DFT results

Formula & Space group & Theory & Remark & Result \\
\hline
LuOsGe & P-62m & r²SCAN & - & volume 17.2 Å³/atom \\
AlIn3As2Sb2 on In2AsSb at +0% strain, anion first & - & VASP (PBE) & positive if it keeps its carrier in the second material & conduction band offset 0.145 eV \\
Si: silicon with 2 Pd and 1 H added, in charge state −1, structure d49c1b & - & our DFT code (PBEsol) & - & energy from the start -0.28 eV \\
Sr$_2$(O$_2$)Cl$_2$ & C2/m, monoclinic & r2SCAN+rVV10 & - & formation energy -2.45 eV/atom \\